crystal	space group	system	method	remark	ΔE_sub [eV]
ScPt2Zn3	P6/mmm	Hf substituting for Sc, 1 in 6	r²SCAN	-	0.53
ordered Mg0.4Zn0.6O	No. 8	substitutional manganese impurity at the zinc site (Mn_Zn) (site 1 of 2), 1/9 substitution	r²SCAN	-	-0.44
Ga4Al2N5P	R3	As substituting for N (site 3 of 3), 1 in 10	r²SCAN+rVV10	doubtful: it includes the strain energy of another functional's geometry	2.84
MnAl	P4/mmm	Pt substituting for Al, 1 in 16	HSE	doubtful: it includes the strain energy of another functional's geometry	-1.92
In3SeF7	-	substitutional bromine impurity at the fluorine site (Br_F) (site 1 of 3) in a sheet, 1/21 substitution	GGA-PBEsol	-	1.57
Sc3Zn4Si2	No. 157	substitutional gallium impurity at the silicon site (Ga_Si), 1/6 substitution	r²SCAN+SOC	-	0.03
SiO2	No. 182	substitutional hydrogen impurity at the oxygen site (H_O) (site 1 of 2), 1/24 substitution	HSE	-	7.00
Nb2Mn3Ge	No. 194	substitutional titanium impurity at the niobium site (Ti_Nb), 1/12 substitution	r²SCAN	doubtful	-0.29